DFT results

compound	space group	theory	result
Tb5Sb4Te	Immm	r2SCAN meta-GGA	crystallographic density Dx 7.83 g/cm^3; E_hull (compound itself excluded from the hull) 2 meV atom⁻¹; electronic density of states at the Fermi level N(EF) 0.21 per eV per atom
thoreaulite (SnTa2O6)	-	r2SCAN meta-GGA	crystallographic density Dx 8.20 g/cm^3; E_hull (compound itself excluded from the hull) -28 meV atom⁻¹; E_coh 6.77 eV/atom
silver mercury cadmium oxide AgHg12Cd11O24	C2/m	r²SCANh	crystallographic density Dx 9.19 g/cm^3; E_hull (compound itself excluded from the hull) 12 meV atom⁻¹
NdPa2O6	Immm	HSE06 hybrid DFT	crystallographic density Dx 9.53 g/cm^3; E_hull (compound itself excluded from the hull) 16 meV atom⁻¹